Calculated properties

* orthorhombic Cu2LiRbBr4 in I222, no. 23: vdW-DF-C09 hole mass (harmonic mean over directions) 0.965 m_e